Compound  System  Functional  Remark  Thermodynamic charge-state transition energy (0/-1) from the valence band top of Si0.75Ge0.25 [eV]
interstitial hydrogen near the interface of SiO2 with Si0.75Ge0.25(110) pseudomorphically strained to Si  5.2 Å into the amorphous SiO2 from interface 2, bonded to 1 O at charge +1, bonded to 1 Si at charge -1  HISS  one site in one model; a metastable level in HSE06; the same calculation in HSE06 missed its lab check  0.70